{"compound": "Ba2CN2BrCl", "space_group": "Cm", "method": "SG4", "electron effective mass [m_0]": 0.47}
{"compound": "Au4S4IBr3", "space_group": "P1", "method": "r2SCAN+D3(BJ)", "electron effective mass [m_0]": 0.46}
{"compound": "ordered Cs0.5K0.5S", "space_group": "Imm2", "method": "rMS-RPBEl", "electron effective mass [m_0]": 0.80}
{"compound": "Mg2ZnHgS4", "space_group": "P-42m", "method": "r2SCAN", "electron effective mass [m_0]": 0.21}
{"compound": "RbRhO2", "space_group": "R-3m", "method": "M11-L", "electron effective mass [m_0]": 1.02}
{"compound": "Al3Ga5C2O8", "space_group": "P1", "method": "LDA", "electron effective mass [m_0]": 0.34}
{"compound": "La3Tl3S3Te2Se", "space_group": "Cm", "method": "PBEsol", "remark": "doubtful", "electron effective mass [m_0]": 0.89}
{"compound": "Mg2Zn3S3Te2", "space_group": "R3m", "method": "AM05", "electron effective mass [m_0]": 0.18}